Calculated properties

cubic Y₂O₃ (space group Ia3̄), Y-vacancy-assisted migration of Y-site Si, path: the lowest for long-range travel, charge -2 by DFT-PBEsol (remark: a rival form or path lies close; not checked against measurements) → lowest principal value of the saddle's elastic dipole less the ground state's orientation average (positive if it expands the crystal) -19.7 eV, middle principal value of the saddle's elastic dipole less the ground state's orientation average (positive if it expands the crystal) -1.0 eV, highest principal value of the saddle's elastic dipole less the ground state's orientation average (positive if it expands the crystal) 1.0 eV